Simulation summary

Eu2NiRhIn4 in Amm2 / r²SCAN / on-site magnetic moment m_Ni: -0.09 μ_B / on-site magnetic moment m_Rh: -0.09 μ_B
europium iridium oxide (Eu2Ir2O7) in Fd-3m / r²SCAN / on-site magnetic moment m_Eu: 6.08 μ_B / on-site magnetic moment m_Ir: 0.12 μ_B
FePd6Pt intermetallic in P4/mmm / r²SCAN / on-site magnetic moment m_Fe: 3.59 μ_B / on-site magnetic moment m_Pt: 0.27 μ_B
potassium mercury uranium chloride (KHg2UCl6) in Fm-3m / r2SCAN+U / on-site magnetic moment m_U: 1.12 μ_B / on-site magnetic moment m_Cl: -0.04 μ_B
CoMn2Fe3(PO4)6 in P1 / r2SCAN+U / on-site magnetic moment m_Co: -2.99 μ_B
CuNi2TeO6 in P1 / r2SCAN+U / on-site magnetic moment m_Cu: 0.68 μ_B
NaTl2TiF6 in I4/mmm / r2SCAN+U / on-site magnetic moment m_Ti: 0.71 μ_B
CrNiPd4 in C2/m / r²SCAN / on-site magnetic moment m_Ni: 1.08 μ_B
Mn2TiSn intermetallic in P4/mmm / r²SCAN / on-site magnetic moment m_Mn: 3.49 μ_B / on-site magnetic moment m_Ti: -1.41 μ_B / on-site magnetic moment m_Sn: -0.08 μ_B
C26H24Cl2N8NiO10S2 in P-1 / r2SCAN+rVV10 / on-site magnetic moment m_Ni: 1.64 μ_B
TiAgZn4 in P6/mmm / r²SCAN / on-site magnetic moment m_Ti: 0.30 μ_B
NiRh6Ga intermetallic in C2/m / r²SCAN / on-site magnetic moment m_Ni: 0.92 μ_B